Calculated properties

We ran r²SCAN on InGa$_5$AlSb$_7$ in Cm, no. 8 and found that its theoretical largest spacing between adjacent energy levels near the Fermi level is 0.281 eV and its theoretical energy gap between occupied and unoccupied states is 0.281 eV.
We ran r²SCAN on the (1 1 0) surface plane of ScPd$_2$Pb in Fm$\bar{3}$m, no. 225 (4.7 Å film) and found that its surface energy σ is 0.9 J/m².
When Ru$_3$Co in P6$_3$/mmc, no. 194 is calculated with GGA-PBEsol, the volume is 12 Å^3/atom.
We ran r²SCAN on neutral Fe on the La site in La$_2$FePdO$_6$ in R$\bar{3}$, no. 148 (30-atom cell) (remark: not the ground state) and found that its electronic density of states near the Fermi level (within about 0.4 eV) is 0.128 states/eV per atom, its spin polarization near the Fermi level is -90.86 %, its net μ$_{spin}$ per cell is 17 μ_B and its maximum site-projected spin moment is 3.935 μ_B.
We ran LDA on CaRuB in P4/nmm, no. 129 and found that its electronic density of states near the Fermi level (within about 0.4 eV) is 0.563 states/eV per atom.
When BaPt$_2$Al$_2$ in Cmme, no. 67 is calculated with r²SCAN, the lattice parameter along the a axis is 6.188 Å, the b-axis length is 6.484 Å and the c is 10.48 Å.
When Sc$_{15}$Mo$_3$N$_{17}$F in P1, no. 1 is calculated with LDA, the electronic density of states near the Fermi level (within about 0.4 eV) is 0.332 states/eV per atom.
When a neutral F vacancy defect (5-fold site) in ordered Rb$_{1.5}$Na$_{0.5}$BeF$_4$ in P$\bar{3}$m1, no. 164 (28-atom cell) is calculated with r²SCAN, the net μ$_{spin}$ per cell is 1 μ_B and the maximum site-projected spin moment is 0.050 μ_B.
We ran r²SCAN on the (11-20) surface of Pd3AuSn6 in R-3m (8.8 Å film) and found that its surface energy σ is 0.7 J/m².
We ran r²SCAN+SOC on Hf substituting for Sc in BaScAu in P4/nmm (1 in 8) and found that its electronic density of states near the Fermi level (within about 0.4 eV) is 1.155 states/eV per atom.
When the (0 1 0) surface plane of Ca$_3$Cu$_2$O$_5$ in Immm, no. 71 (5.7 Å film) is calculated with GGA-PBEsol, the surface energy σ is 1.2 J/m².
We ran r²SCAN on the (0 1 0) surface plane of FePt$_3$Cu$_2$ in Cmmm, no. 65 (5.8 Å film) and found that its magnetic moment per atom is 0.8 μB/atom.